Calculated properties

1. amorphous HfO2 sandwiched between Ti3AlC(001) electrodes, Ti atom (bonded to 1 H at 1.96 Å, 2 C at 2.07 Å and 2 Al at 2.86 to 2.99 Å; bonded to the added H; 2.2 Å into the electrode from the electrode's other outer plane) at interstitial H (4.0 Å into the electrode from the electrode's outer plane) in a stack: LAK ΔSCF on r2SCAN geometries (remark: atoms' shifts narrowly missed their lab check; one small model of the interface; the stack's own moments are left out) ΔBE (Ti 2p, same atom, with defect minus without) -0.05 eV